First-principles data

Pt2In3 in P-3m1, trigonal, Mn_Pt, 1 out of 12
functional: HSE06
density of electronic states g(E) within roughly 0.4 eV on either side of the Fermi level: 0.223 states/eV per atom
degree of spin polarisation around E_F: -3.21 %
net spin magnetisation per cell: 4.08 μ_B
largest on-site spin moment: 4.324 μ_B